Compound, Space group, Functional, Spin moment at the Pd site [Bohr magnetons]
Pd, Fm-3m, DFT (PBE), 0.00